DFT results

According to r²SCAN, the (530) surface of Mg2Cd3TeS4 in Cmc21 has a surface energy γ of 0.44 J m-2.

According to PBEsol, monoclinic Y3Ni3Ga8(100) in Cm (non-spin-polarized) has a surface energy γ of 1.32 J m-2.

According to r²SCAN, cubic Co2MnSn(110) in F-43m has a surface energy γ of 1.11 J m-2.

At the r²SCAN level, wolframite-type scandium orthotantalate(010) shows a surface energy γ of 1.05 J m-2.

According to r²SCAN, tetragonal MnIn3(211) in P4_2/mnm has a surface energy γ of 0.71 J m-2.

According to r2SCAN+rVV10, the (131) surface of PbGa2GeS6 in Fdd2 has a surface energy γ of 0.52 J m-2.

According to r2SCAN+rVV10, cubic In7Te(331) in Fm-3m has a surface energy γ of 0.41 J m-2.

According to r²SCAN, cubic Nd3Cu3Bi4(321) in I-43d (remark: may be polar) has a surface energy γ of 0.98 J m-2.

At the r²SCAN level, the (0001) surface of FeCrO3 in R-3 shows a surface energy γ of 1.07 J m-2.

According to r2SCAN+rVV10, a (22-1) slab of monoclinic Bi14O20(SO4) in Cm has a surface energy γ of 0.42 J m-2.

According to r²SCAN, thiospinel CuTi2S4(311) has a surface energy γ of 0.68 J m-2.

According to r²SCAN, the (001) surface of Hf2MoIn in P4/mmm has a surface energy γ of 1.52 J m-2.